DFT results

Boltzmann equation in r2SCAN run on monoclinic K2O4Zn3 [C2/c] finished: share of the lattice thermal conductivity that is tunnelling between modes at 300 K by the Boltzmann equation in r2SCAN = 13.58 %, ratio of the best direction's lattice thermal conductivity to the worst's at 300 K by the Boltzmann equation in r2SCAN = 1.67, lattice thermal conductivity in r2SCAN at 300 K in the worst direction = 2.12 W/(m K), mean width of the phonons, as a share of their frequency, at 300 K by the Boltzmann equation in r2SCAN = 2.72 %, mean lattice thermal conductivity at 300 K by the Boltzmann equation in r2SCAN = 2.65 W/(m K)
Boltzmann equation in r2SCAN run on chalcopyrite GeMgP2 finished: share of the lattice thermal conductivity that is tunnelling between modes at 300 K by the Boltzmann equation in r2SCAN = 0.93 %, ratio of the best direction's lattice thermal conductivity to the worst's at 300 K by the Boltzmann equation in r2SCAN = 1.15, lattice thermal conductivity in its worst direction at 300 K by the Boltzmann equation in r2SCAN = 22.57 W/(m K), mean width of the phonons, as a share of their frequency, at 300 K by the Boltzmann equation in r2SCAN = 0.67 %, mean lattice thermal conductivity in r2SCAN at 300 K = 23.7 W/(m K)
Boltzmann equation in r2SCAN+rVV10 run on tetragonal AgAs2In3S2 [P-4m2] finished: share of the lattice thermal conductivity that is tunnelling between modes at 300 K by the Boltzmann equation in r2SCAN = 5.00 %, ratio of the best direction's lattice thermal conductivity to the worst's at 300 K by the Boltzmann equation in r2SCAN = 3.87, lattice thermal conductivity in its worst direction at 300 K by the Boltzmann equation in r2SCAN = 0.59 W/(m K), mean width of the phonons, as a share of their frequency, at 300 K by the Boltzmann equation in r2SCAN = 2.60 %, mean lattice thermal conductivity in r2SCAN with dispersion forces at 300 K = 1.71 W/(m K)
Boltzmann equation in r2SCAN run on monoclinic AlCuSeTe [Cc] finished: share of the lattice thermal conductivity that is tunnelling between modes at 300 K by the Boltzmann equation in r2SCAN = 1.27 %, ratio of the best direction's lattice thermal conductivity to the worst's at 300 K by the Boltzmann equation in r2SCAN = 1.17, lattice thermal conductivity in its worst direction at 300 K by the Boltzmann equation in r2SCAN = 6.10 W/(m K), mean width of the phonons, as a share of their frequency, at 300 K by the Boltzmann equation in r2SCAN = 1.55 %, mean lattice thermal conductivity in r2SCAN at 300 K = 6.6 W/(m K)
Boltzmann equation in r2SCAN run on orthorhombic LaO9Sb3 [Cmcm] finished: share of the lattice thermal conductivity that is tunnelling between modes at 300 K by the Boltzmann equation in r2SCAN = 5.00 %, ratio of the best direction's lattice thermal conductivity to the worst's at 300 K by the Boltzmann equation in r2SCAN = 1.71, lattice thermal conductivity in its worst direction at 300 K by the Boltzmann equation in r2SCAN = 5.21 W/(m K), mean width of the phonons, as a share of their frequency, at 300 K by the Boltzmann equation in r2SCAN = 1.30 %, mean lattice thermal conductivity in r2SCAN at 300 K = 6.98 W/(m K)
Boltzmann equation in r2SCAN+rVV10 run on orthorhombic Cu3GaTe4 [Pmn2_1] finished: share of the lattice thermal conductivity that is tunnelling between modes at 300 K by the Boltzmann equation in r2SCAN = 1.35 %, mean width of the phonons, as a share of their frequency, at 300 K by the Boltzmann equation in r2SCAN = 1.09 %
Boltzmann equation in r2SCAN+rVV10 run on monoclinic AgAsGe [C2] finished: share of the lattice thermal conductivity that is tunnelling between modes at 300 K by the Boltzmann equation in r2SCAN = 1.14 %, mean width of the phonons, as a share of their frequency, at 300 K by the Boltzmann equation in r2SCAN = 0.88 %
Boltzmann equation in r2SCAN run on ZrSiO4 [I41/amd] finished: share of the lattice thermal conductivity that is tunnelling between modes at 300 K by the Boltzmann equation in r2SCAN = 2.00 %, ratio of the best direction's lattice thermal conductivity to the worst's at 300 K by the Boltzmann equation in r2SCAN = 1.20, lattice thermal conductivity in its worst direction at 300 K by the Boltzmann equation in r2SCAN = 20.21 W/(m K), mean width of the phonons, as a share of their frequency, at 300 K by the Boltzmann equation in r2SCAN = 0.90 %, mean lattice thermal conductivity at 300 K by the Boltzmann equation in r2SCAN = 21.53 W/(m K), mean lattice thermal conductivity in r2SCAN at 300 K in grains of 20 nm = 7.39 W/(m K); vs measured: thermal conductivity 6.1 W/(m K) (zircon, ceramic)
Boltzmann equation in r2SCAN run on orthorhombic MgO3Se [Pnma] finished: share of the lattice thermal conductivity that is tunnelling between modes at 300 K by the Boltzmann equation in r2SCAN = 5.64 %, ratio of the best direction's lattice thermal conductivity to the worst's at 300 K by the Boltzmann equation in r2SCAN = 1.05, lattice thermal conductivity in its worst direction at 300 K by the Boltzmann equation in r2SCAN = 5.98 W/(m K), mean width of the phonons, as a share of their frequency, at 300 K by the Boltzmann equation in r2SCAN = 1.79 %, mean lattice thermal conductivity in r2SCAN at 300 K = 6.17 W/(m K)
Boltzmann equation in r2SCAN run on rhombohedral CrO6Sc3 [R-3] finished: share of the lattice thermal conductivity that is tunnelling between modes at 300 K by the Boltzmann equation in r2SCAN = 3.70 %, mean width of the phonons, as a share of their frequency, in r2SCAN at 300 K = 0.9 %
Boltzmann equation in r2SCAN run on monoclinic CdCu2GeS3Se [Cm] finished: share of the lattice thermal conductivity that is tunnelling between modes at 300 K by the Boltzmann equation in r2SCAN = 2.54 %, ratio of the best direction's lattice thermal conductivity to the worst's at 300 K by the Boltzmann equation in r2SCAN = 1.44, lattice thermal conductivity in its worst direction at 300 K by the Boltzmann equation in r2SCAN = 3.32 W/(m K), mean width of the phonons, as a share of their frequency, at 300 K by the Boltzmann equation in r2SCAN = 2.89 %, mean lattice thermal conductivity at 300 K by the Boltzmann equation in r2SCAN = 4.20 W/(m K)
Boltzmann equation in r2SCAN run on chalcopyrite As2GeMg finished: share of the lattice thermal conductivity that is tunnelling between modes at 300 K by the Boltzmann equation in r2SCAN = 0.97 %, ratio of the best direction's lattice thermal conductivity to the worst's at 300 K by the Boltzmann equation in r2SCAN = 1.12, lattice thermal conductivity in its worst direction at 300 K by the Boltzmann equation in r2SCAN = 15.24 W/(m K), mean width of the phonons, as a share of their frequency, at 300 K by the Boltzmann equation in r2SCAN = 0.60 %, mean lattice thermal conductivity in r2SCAN at 300 K = 15.9 W/(m K)